Computed values

Crystal & Symmetry & Case & Functional & red-green coordinate a* minus yellow-blue coordinate b* \\
\hline
BaMg2Ge2 & I4/mmm & - & r2SCAN & 2 \\
CaZn2Al2 & I4/mmm, tetragonal & wavelength: 633, thickness: 10 & PBEsol & -9 \\
SrIrB & P-6m2, hexagonal & - & r2SCAN & 0.00 \\
Li2Ag2Sn & R-3m & - & r2SCAN & -31 \\
KPtB & Cmce, orthorhombic & - & r2SCAN & -15 \\
ScCo2Ge2 & I4/mmm, tetragonal & - & r2SCAN & 7 \\
Li7Zn5Ge3 & P-43m, cubic & wavelength: 633, thickness: 10 & PBEsol & 23 \\
Zr2PTe2 & R-3m & - & r2SCAN & -5 \\